Simulation summary

G0W0@ωB97X-D3(BJ)//ωB97X-D3(BJ) gives gaseous NiCl2(thf) (name: dichloro(tetrahydrofuran)nickel) (remark: not checked against measurements) an IE of occupied level 37, numbered from the top with degenerate levels merged of 23.7 eV, an IE of occupied level 38, numbered from the top with degenerate levels merged of 23.8 eV, an IE of occupied level 39, numbered from the top with degenerate levels merged of 24.0 eV, an IE of occupied level 40, numbered from the top with degenerate levels merged of 24.6 eV, an IE of occupied level 41, numbered from the top with degenerate levels merged of 24.8 eV and an IE of occupied level 42, numbered from the top with degenerate levels merged of 26.0 eV.